Calculated properties

[Ge(C6H4NO2)(OH)5]²⁻ dissolved in water, octahedral, singlet, ligand bound by 1 carboxyl O; ligand, in any protonation state: picolinate | ωB97M-V/SMD//B3LYP-D4 with no outer waters | net atomic charge of germanium from intrinsic atomic orbitals 1.65 e | intrinsic atomic orbital charge on the picolinate ligand -0.75 e | average IAO charge per hydroxide ligand -0.58 e | q_IAO(most positive H) 0.380 e